Calculated properties

We ran HSE06 with spin–orbit coupling on electrons in Sb2S3 [C2/m] and found that its Seebeck coefficient at 300 K (doping 1e+18 per cm³) is -366 μV/K, its Seebeck coefficient at 300 K (doping 1e+19 per cm³) is -194 μV/K, its Seebeck coefficient at 300 K (doping 1e+20 per cm³) is -96 μV/K and its Seebeck coefficient at 300 K (doping 1e+21 per cm³) is -22 μV/K. When electrons in Y3CuGeS7 [P63] is calculated with r2SCAN with spin–orbit coupling, the highest power factor over relaxation time (with a coefficient of at least 100 microvolt per K, 300 K) is 16 ×10¹⁰ W/(m K² s). When KZnAs [P63/mmc] is calculated with HSE06 with spin–orbit coupling, the undoped Seebeck coefficient (a, 600 K) is -409 μV/K, the undoped Seebeck coefficient (a, 900 K) is -277 μV/K, the undoped Seebeck coefficient (c, 600 K) is -987 μV/K and the undoped Seebeck coefficient (c, 900 K) is -714 μV/K. When Gd2Zn(SO4)2(TeO3)2 [P-1] is calculated with r²SCAN, the highest phonon frequency is 1223 cm-1, the highest longitudinal phonon frequency at gamma is 1223 cm-1, the mean phonon frequency is 418 cm-1, the Debye temperature of the mean phonon frequency is 802 K, the widest phonon gap is 204 cm-1 and the zero point energy is 77.8 meV/atom. When Mn6OF11 [Cm] is calculated with r2SCAN+U and HSE06, the strongest infrared line is 292 cm-1, the strongest infrared line's intensity is 594 km/mol, the total infrared intensity is 4989 km/mol and the highest polar longitudinal frequency is 600 cm-1. We ran HSE06 with spin–orbit coupling on orthorhombic P2 Sr2 Zn1 [Cmc2$_{1}$] and found that its undoped conductivity over relaxation time (a, 900 K) is 0.00083 ×10¹⁸ per Ω m s, its undoped conductivity over relaxation time (b, 900 K) is 0.00015 ×10¹⁸ per Ω m s and its undoped conductivity over relaxation time (c, 900 K) is 0.00028 ×10¹⁸ per Ω m s. When tetragonal B1 La1 N1 Ni1 [P4/nmm] is calculated with r²SCAN, the rms displacement along one axis at 0 K (La) is 0.032 Å, the rms displacement along one axis at 0 K (Ni) is 0.041 Å, the rms displacement along one axis at 0 K (B) is 0.062 Å and the rms displacement along one axis at 0 K (N) is 0.058 Å. We ran r2SCAN+rVV10 on rhombohedral Mn1 Sn1 Te2 [R$\bar{3}$m] (remark: without LO-TO splitting) and found that its highest zone-center phonon frequency is 154 cm⁻¹.